Calculated properties

1. MgYAu2Cd2 in #164, biaxially strained by +0.5% in the (0001) plane: r2SCAN meta-GGA lowest optical phonon frequency at Γ (imaginary shown as negative) 47.55 cm^-1
2. ScHfCuZn in #99: PET-OMAD-S (machine-learned potential) lowest optical phonon frequency at Γ (imaginary shown as negative) 113.8 cm^-1
3. rhombohedral beta-CuCNS: r2SCAN+D4 lowest optical phonon frequency at Γ (imaginary shown as negative) 120.2 cm^-1, relative permittivity εr (electronic contribution, averaged over directions) 4.663, directionally averaged long-wavelength refractive index 2.159, birefringence Δn (ne − no) 0.568
4. ZnTlAs3O6 in R3: HSE06 hybrid DFT lowest optical phonon frequency at Γ (imaginary shown as negative) 33.71 cm^-1
5. In3GaS3Se3 in #146: r2SCAN meta-GGA lowest optical phonon frequency at Γ (imaginary shown as negative) 52.21 cm^-1
6. Mg3Hg2Se5 in R3m: GGA-PBEsol lowest optical phonon frequency at Γ (imaginary shown as negative) 17.46 cm^-1
7. MgAg6Al in P-6m2: MACE-MPA-0 (machine-learned potential) lowest optical phonon frequency at Γ (imaginary shown as negative) 43.58 cm^-1
8. inverse spinel Fe3O4, -3% axial strain in the [001] direction: GGA-PBEsol (remark: doubtful) lowest optical phonon frequency at Γ (imaginary shown as negative) 168.2 cm^-1
9. Mg4SSe2Te in #115, -1.6% axial strain in the [110] direction: GGA-PBEsol lowest optical phonon frequency at Γ (imaginary shown as negative) 45.89 cm^-1, relative permittivity εr (electronic contribution, averaged over directions) 4.919, directionally averaged long-wavelength refractive index 2.218
10. Zr2Pt2GaSb in I-42d: r2SCAN meta-GGA lowest optical phonon frequency at Γ (imaginary shown as negative) 98.73 cm^-1, Tr(κL)/3 at room temperature 12.03 W m⁻¹ K⁻¹, κ_lat ⊥ c at room temperature 12.05 W m⁻¹ K⁻¹, lattice thermal conductivity κL along c at room temperature 11.98 W m⁻¹ K⁻¹, κl,avg (300 K, no isotope scattering) 12.26 W m⁻¹ K⁻¹
11. Cs2Sn2Cl5I in Amm2, -2% biaxial strain in the (001) plane: HSE06 hybrid DFT lowest optical phonon frequency at Γ (imaginary shown as negative) -47.46 cm^-1
12. SrMoF6 in #149, biaxially strained by +1.6% in the (11-20) plane: GGA-PBEsol lowest optical phonon frequency at Γ (imaginary shown as negative) -40.19 cm^-1